Simulation summary

| Crystal | Space group | Case | Functional | Remark | Smallest-magnitude principal value of the ¹¹⁵In hyperfine tensor [MHz] | Intermediate-magnitude principal value of the ¹¹⁵In hyperfine tensor [MHz] | Largest-magnitude principal value of the ¹¹⁵In hyperfine tensor [MHz] |
|---|---|---|---|---|---|---|---|
| bixbyite In₂O₃ | Ia3̄, no. 206 | nitrogen replacing oxygen adjacent to a vacant indium site (NO–VIn), charge 0, spin 1, on the In site with 6 O at a mean 2.19 Å, about C1 symmetry, nucleus: In with 5 O at 2.12 to 2.16 Å, 3.42 Å from the atom with the most spin | hybrid DFT (HSE06) | the isotropic part lacks core polarization | 21.3 | 21.8 | 31.0 |